Computed values

Formula  Symmetry  Case  Method  Decrease in step formation energy per step period upon structural relaxation [meV]  Excess broken bonds over the flat terrace per repeat unit of the step edge (bond length ≤ 2.53 Å)  Unit cell length along the step edge [angstrom]  Step height [angstrom]
titanium nitride (TiN)  No. 225  open-type step running in the [11-2] direction on the (111) facet with titanium termination, unreconstructed single-layer step, (375) vicinal, 7.4 Å terraces, lowest-energy PBEsol edge termination at midway chemical potentials, least-coordinated atom Ti with 3 neighbours, 1 excess N per period relative to bulk and terraces  GGA-PBEsol  582  0.00  5.16  2.43